When interstitial H near the interface of SiO2 on Si0.5Ge0.5(001) strained to Si (5.4 Å into the amorphous SiO2 from interface 1, bonded to 1 O at charge +1, bonded to 1 Si at charge -1) is calculated with TASK (remark: one site in one model; shallow levels aren't counted; its depth differs with its charge), the stable charge with the Fermi level at the VBM of Si0.5Ge0.5 is 1 e and the stable charge with the Fermi level at the CBM of Si0.5Ge0.5 is -1 e.
When N on Si's site near the interface of pseudomorphic Si0.5Ge0.5 on Si(001) (3.1 Å on the silicon side of interface no. 1) is calculated with HSE (remark: one site in one model; shallow levels aren't counted), the stable charge with the Fermi level at the VBM of Si0.5Ge0.5 is 0.00 e and the stable charge with the Fermi level at the CBM of Si0.5Ge0.5 is -1 e.